Within LDA, a slab model of the (001) surface of FeS2 (iron disulfide) (approximately 8 Å thick, with Te on the outermost S sites) (remark: doubtful: the gap is so narrow that the bands may be crossed or inverted) is found to have a calculated minimum direct energy gap of 0.098 eV.
The (10-10) face of wurtzite zinc oxide (11.2 Å thick) was studied in HSE06@PBE, where its calculated band gap equals 2.56 eV. In experiments on bulk ZnO (wurtzite, P63mc), the band gap is 3.2 eV.
4H-silver (P63/mmc) was studied in LDA, where its density of states within about 0.4 eV of the Fermi energy equals 0.278 states/eV per atom.
A two-dimensional crystal of Ni2SbTe2 (P63/mmc) (1-layer slab) was studied in LDA, where its calculated band gap equals 0.00 eV.